Calculated properties

According to DFT-HSE06, Mg2Zn4SeS4Te (space group P3, no. 143) has an atomic volume of 22.8 Å3/atom.
At the DFT-r2SCAN level, Sb2CrO2Te3 (space group I4/mmm) (on the lattice of Sb2CrO2Se3) (remark: without LO-TO splitting) shows a highest Γ-point phonon frequency of 435 cm-1.